First-principles data

Mo (Im3̄m, cubic), Ti_Mo + N_i defect complex, 3.52 Å pair in a 108-site cell, 2 host atoms common to both first shells, N–Mo coordination number 6
functional: r²SCAN
minimum N-Mo distance: 1.94 Å